DFT results

## orthorhombic Os2GeSi2 (Pbcn, #60)
HSE06 hybrid DFT results
calculated minimum vertical gap between the valence and conduction bands: 1.42 eV

## Sc2AlSi2 (P4/mbm)
GGA-PBEsol results
bulk modulus B: 108 GPa